Within DFT-PBEsol, LaPZn (P63/mmc, #194) is found to have a frequency of the lowest Γ-point optical mode (negative values denote imaginary frequencies) of 76.54 cm-1.
Within MACE-MPA-0 (machine-learned potential), Ga2GeIr2 (P-3m1, #164) (remark: doubtful: it relaxed to a cell whose proportions differ from the given one's by over 8%) is found to have a frequency of the lowest Γ-point optical mode (negative values denote imaginary frequencies) of 98.35 cm-1.
Within MACE-MPA-0 (machine-learned potential), Ag2Cu3Zn (Cmmm, #65) (remark: doubtful: it relaxed to a cell whose proportions differ from the given one's by over 8%) is found to have a frequency of the lowest Γ-point optical mode (negative values denote imaginary frequencies) of 60.06 cm-1.
Within SevenNet-0 (machine-learned potential), Cs3FO4Te (I4/mcm, #140) is found to have a frequency of the lowest Γ-point optical mode (negative values denote imaginary frequencies) of 18.39 cm-1.
Within DFT-PBEsol, AgGa2Pt3 (P4/mmm, #123) is found to have a frequency of the lowest Γ-point optical mode (negative values denote imaginary frequencies) of 29.75 cm-1, a 589 nm reflectivity of 52.79 %, a refractive index at 589 nm of 2.909, a 589 nm extinction coefficient of 3.061, a refractive index at 193 nm of 2.194 and a 193 nm extinction coefficient of 1.883.
Within PET-MAD-S 1.6 (machine-learned potential), BrCl3CsFr3 (Amm2, #38) is found to have a frequency of the lowest Γ-point optical mode (negative values denote imaginary frequencies) of 18.61 cm-1.
dimagnesium silicide (Fm-3m, #225) (+1.6% [111] uniaxial strain) was studied in DFT-PBEsol, where its frequency of the lowest Γ-point optical mode (negative values denote imaginary frequencies) equals 255.0 cm-1.
C50H60N4S2 (P-1, #2) (at 4 GPa) was studied in r2SCAN+D3(BJ), where its frequency of the lowest Γ-point optical mode (negative values denote imaginary frequencies) equals 43.49 cm-1.
Within DFT-PBEsol, CrPt4AuP (P4/mmm) is found to have a frequency of the lowest Γ-point optical mode (negative values denote imaginary frequencies) of 59.95 cm-1.
ClCsSe3 (R3m, #160) was studied in MACE-MPA-0 (machine-learned potential) (remark: doubtful: it relaxed to a cell whose proportions differ from the given one's by over 8%), where its frequency of the lowest Γ-point optical mode (negative values denote imaginary frequencies) equals -35.36 cm-1.
Within PET-OMat-S (machine-learned potential), GaGeTa2 (P63/mmc, #194) is found to have a frequency of the lowest Γ-point optical mode (negative values denote imaginary frequencies) of 80.63 cm-1.
S2SnZn (P-3m1, #164) was studied in DFT-PBEsol, where its frequency of the lowest Γ-point optical mode (negative values denote imaginary frequencies) equals -50.73 cm-1.
Cu2MgO4Ti (I-4, #82) was studied in MACE-MPA-0 (machine-learned potential), where its frequency of the lowest Γ-point optical mode (negative values denote imaginary frequencies) equals 56.96 cm-1.
NO2ScZr (I212121, #24) was studied in MACE-MPA-0 (machine-learned potential), where its frequency of the lowest Γ-point optical mode (negative values denote imaginary frequencies) equals -153.4 cm-1.
Within DFT (r2SCAN), Ca2LuNi7P3 (I-4m2) is found to have a frequency of the lowest Γ-point optical mode (negative values denote imaginary frequencies) of 77.73 cm-1.
MgPd2Pt5 (I4/mmm, #139) was studied in MACE-MPA-0 (machine-learned potential), where its frequency of the lowest Γ-point optical mode (negative values denote imaginary frequencies) equals 69.90 cm-1.
Ag3Co4Ru (Pmmm, #47) was studied in MACE-MPA-0 (machine-learned potential), where its frequency of the lowest Γ-point optical mode (negative values denote imaginary frequencies) equals 60.81 cm-1.
Al4Co2Pt (R-3m, #166) was studied in EAM (force field), where its frequency of the lowest Γ-point optical mode (negative values denote imaginary frequencies) equals 79.22 cm-1.
CO2 (P42/mnm) (at 1 GPa) was studied in rVV10, where its frequency of the lowest Γ-point optical mode (negative values denote imaginary frequencies) equals 116.4 cm-1.
ordered Cd0.2Hg0.8Te (I-4, #82) was studied in Stillinger-Weber (force field), where its frequency of the lowest Γ-point optical mode (negative values denote imaginary frequencies) equals 52.14 cm-1.
NiSi3Zr (P2/m, #10) was studied in DFT-PBEsol, where its frequency of the lowest Γ-point optical mode (negative values denote imaginary frequencies) equals 83.10 cm-1.
NiO6Sm2Sn (P4/mmm, #123) was studied in PET-OMat-S (machine-learned potential), where its frequency of the lowest Γ-point optical mode (negative values denote imaginary frequencies) equals -169.1 cm-1.
CoRhAs2 (P-3m1) was studied in DFT-PBEsol, where its frequency of the lowest Γ-point optical mode (negative values denote imaginary frequencies) equals 99.03 cm-1.
Within PET-OMat-S (machine-learned potential), Ni2Ag2In5Bi (P3m1) is found to have a frequency of the lowest Γ-point optical mode (negative values denote imaginary frequencies) of 34.95 cm-1.
Within PET-OMat-S (machine-learned potential), Cr3Ir4 (I4/mmm, #139) is found to have a frequency of the lowest Γ-point optical mode (negative values denote imaginary frequencies) of 37.28 cm-1.
Within PBEsol+D3, CuN2Sb (I-42d, #122) is found to have a frequency of the lowest Γ-point optical mode (negative values denote imaginary frequencies) of 63.53 cm-1.
C5H8F4N2O (C2/c) (at 1 GPa) was studied in r2SCAN+D3(BJ), where its frequency of the lowest Γ-point optical mode (negative values denote imaginary frequencies) equals 24.55 cm-1.
Within GFN1-xTB (tight binding), AlAs2B5N4 (R3, #146) is found to have a frequency of the lowest Γ-point optical mode (negative values denote imaginary frequencies) of 164.4 cm-1.
Co3PdV2 (C2, #5) was studied in PET-OMat-S (machine-learned potential), where its frequency of the lowest Γ-point optical mode (negative values denote imaginary frequencies) equals 60.05 cm-1.
NaLiNb2S4 (P-3m1) was studied in DFT (r2SCAN), where its frequency of the lowest Γ-point optical mode (negative values denote imaginary frequencies) equals 57.83 cm-1.
Within PET-OMat-S+D3(BJ) (machine-learned potential), Be2Mg5Se3Te4 (R3m, #160) is found to have a frequency of the lowest Γ-point optical mode (negative values denote imaginary frequencies) of 15.69 cm-1.
TlGaSeTe (R3m) was studied in PET-OMAD-S+D3(BJ) (machine-learned potential), where its frequency of the lowest Γ-point optical mode (negative values denote imaginary frequencies) equals 18.94 cm-1.